Simulation summary

compound, space group, method, cell volume per atom [Å³ per atom]
Ra2BaAu2, P4/mbm, r²SCAN, 39.5